Computed values

Formula, System, Method, Remark, Result
bare TiN(100), "one impact of a neutral 50 eV Ar atom, incident at 55° from the normal, on a line that passes 1.89 Å from N at the top and 1.72 Å from Ti 0.2 Å below the top, slab at 0 K, depths below the host's highest atom, negative above it", r2SCAN molecular dynamics, "one trajectory, not a mean", total kinetic energy of the slab atoms after 0.8 fs 0.00 eV; total kinetic energy of the slab atoms after 5 fs 0.00 eV; total kinetic energy of the slab atoms after 9.2 fs 0.00 eV; total kinetic energy of the slab atoms after 13.4 fs 0.00 eV; total kinetic energy of the slab atoms after 17.6 fs 0.01 eV; total kinetic energy of the slab atoms after 21.8 fs 0.07 eV
restructured bare β-Si3N4(0001) surface, "one impact of a neutral 25 eV O atom, impinging along the normal, 0.1 Å from the highest Si atom, its line 0.10 Å from an Si 0.6 Å down from the top and 1.66 Å from an N at the top, 0 K slab, depth counted downward from the host's highest atom, negative above it", r2SCAN molecular dynamics, "one trajectory, not a mean", total kinetic energy of the slab atoms after 0.5 fs 0.00 eV; total kinetic energy of the slab atoms after 4.1 fs 0.00 eV; total kinetic energy of the slab atoms after 7.7 fs 0.02 eV; total kinetic energy of the slab atoms after 11.3 fs 0.10 eV; total kinetic energy of the slab atoms after 14.9 fs 4.65 eV; total kinetic energy of the slab atoms after 18.8 fs 18.29 eV